With GAM, we obtain for HfTiP in P4/nmm a calculated band gap of 0.00 eV.
With rev-vdW-DF2, we obtain for NbRuSi in P6̄m2 (+3% biaxial strain in the (10-10) plane, other dimensions held) a near-Fermi-level density of states (DOS, window half-width ≈ 0.2 eV) of 0.585 states/eV per atom, a Fermi velocity averaged over the Fermi surface of 4.881 10⁵ m/s, a strain energy of 38.66 meV per atom and an average in-plane normal stress (+ tensile, − compressive) of 12.59 GPa.
With PET-OMAD-S (machine-learned potential), we obtain for Zr₂Ti₂BiSb in I4mm a min. optical phonon freq. at Γ (imag. as negative) of 69.88 cm^-1.
With DFT-r2SCAN, we obtain for ZrV₃C₄ in Pm3̄m (remark: without LO-TO splitting) a highest Γ-point phonon frequency of 795 cm^-1.
Calculations on Zr₂Si₂TeSe in P4mm with PET-OMAD-S (machine-learned potential) yield a min. optical phonon freq. at Γ (imag. as negative) of 93.48 cm^-1.
With rev-vdW-DF2, we obtain for Ca₂RuIrGaSi in Pmm2 (remark: doubtful: it includes the strain energy of another functional's geometry) an alloy formation enthalpy from the P4mm parent compounds Ca₂Ir₂GaSi and Ca₂Ru₂GaSi of -24.30 meV per atom.
Calculations on Ca₂SF₂ in P3̄m1 with SCAN+rVV10 yield a calculated band gap of 3.91 eV.
With DFT-PBEsol, we obtain for CaPbF6 in R-3 a calculated Eg^dir of 2.767 eV.
With DFT-PBEsol, we obtain for Na₄BaAs₂ in R3̄m a θD from the mean sound velocity of 252.2 K.
With DFT-HSE06, we obtain for Pb₃SnSTe₃ in R3m (+2% uniaxial strain along [0001]) a mean atomic volume of 32.2 Å³ per atom.
Calculations on TiV in Cmmm (on the lattice of TiNb) with r2SCAN-L yield a near-Fermi-level density of states (DOS, window half-width ≈ 0.2 eV) of 1.282 states/eV per atom, a Fermi velocity averaged over the Fermi surface of 2.578 10⁵ m/s, a spin polarization around the Fermi energy of -42.78 % and a largest local magnetic moment (spin contribution) of 1.905 μB.
When unstrained Co2MnGa (cubic Heusler, Fm-3m) is measured, the saturation moment per atom is 1.01 μB. Calculations on Heusler Co₂MnGa in Fm3̄m (-0.8% uniaxial strain along [110]) with DFT-HSE06 yield a net spin moment of 1.87 μB per atom.
With DFT-PBEsol, we obtain for CdPbSSe in P3m1 a mean atomic volume of 30.5 Å³ per atom.
With SevenNet-0 (machine-learned potential), we obtain for Fe₃Al in Fm3̄m (+2% biaxial strain in the (001) plane, other dimensions held) (remark: without LO-TO splitting) a highest Γ-point phonon frequency of 320 cm^-1.
Calculations on Ti4CuAl5 in P-6m2 with EAM (force field) yield an elastic tensor component C44 of 18.60 GPa, a VRH Poisson's ratio of 0.338, an isotropic aggregate VP of 5.341 km s⁻¹, an isotropic aggregate VS of 2.642 km s⁻¹ and a θD from the mean sound velocity of 343.9 K.
With DFT-PBEsol, we obtain for BaPtCuZn in R3m (remark: without LO-TO splitting) a highest Γ-point phonon frequency of 216 cm^-1.
With HISS, we obtain for CaAl₂S₄ in I422 a bulk modulus B of 44 GPa.
With GFN1-xTB (tight binding), we obtain for CGe2Si5 in Pmm2 (remark: without LO-TO splitting) a highest Γ-point phonon frequency of 501 cm^-1.
With rSCAN, we obtain for B5N3P2 in Imm2 a calculated band gap of 0.42 eV.
With r2SCAN+D3(BJ), we obtain for Cd₂HgS₂Se in P1 a bulk modulus B of 36 GPa.
With r2SCAN+rVV10, we obtain for LaAu in Cmcm (on the lattice of LaNi) a near-Fermi-level density of states (DOS, window half-width ≈ 0.2 eV) of 0.643 states/eV per atom and a Fermi velocity averaged over the Fermi surface of 4.944 10⁵ m/s.
With DFT-HSE06, we obtain for Z-phase NbCrN a calculated band gap of 0.00 eV.
Calculations on Li₂TiCl₆ in R3̄ with rVV10 (remark: doubtful) yield a CBM effective mass of 3.39 m0.
With rev-vdW-DF2, we obtain for HfGe₂ in P6₂22 a min. optical phonon freq. at Γ (imag. as negative) of 83.79 cm^-1.